Computed values

When an antiparallel bilayer of CdI2-type ZnBr2 on ZrSe2 midway between AbC AcB and AbC BaC stacking (anion positions in capital letters, lowest plane first, strained to remove the lattice mismatch) is calculated with rev-vdW-DF2 (remark: not checked against measurements), the electrostatic potential step (vacuum above minus below) is 108.5 mV.
We ran rev-vdW-DF2 on a ZrSSe (S-Zr-Se from the bottom) on ZrSe2 bilayer midway between AbC AcB and AbC BaC stacking (anion positions in capital letters, lowest plane first, strained to remove the lattice mismatch) (remark: not checked against measurements) and found that its electrostatic potential step (vacuum above minus below) is -48.4 mV.